Calculated properties

formula  case  method  remark  overall reaction energy per removed atom [eV]
fluorinated α-Al₂O₃(0001) with 15.3 F/nm²  reaction Al* + 3 F* + 2 PEt3(g) → Al vacancy + AlF3(PEt3)2(g) at a top Al atom (originally bonded to 3 O and 3 F), 1.37 nm² cell  r²SCAN+rVV10  not checked against measurements  2.38